InZn3Zr4 (space group P4/mmm) / PBEsol / formation energy: -0.30 eV/atom
Zr6CdAg (space group Pm-3) / r2SCAN / formation energy: -0.06 eV/atom
CdSiPSb (space group I212121) / LDA / formation energy: 0.00 eV/atom
Al2Co2Ge (space group P-3m1) / r2SCAN / formation energy: -0.32 eV/atom